[mBJ] ceria (CeO₂) (remark: doubtful): conduction-band effective mass = 4.24 m_e
[HSE06] ZnTe, +2% uniaxial strain parallel to [111]: calculated Eg (direct) = 2.150 eV; vs measured: unstrained ZnTe (F-43m): band gap 2.26 eV (298 K)